Simulation summary

TiN(100) (clean surface), surface Ti atom (bonded to 6 N; 2.2 Å below the surface's top heavy atom; one of 13 alike)
functional: PBEsol ΔSCF on r2SCAN+rVV10 geometries
remark: its lab check passed, but had no case like this
binding energy offset of the titanium 2p3/2 photoemission peak from the substrate's own peak: -0.15 eV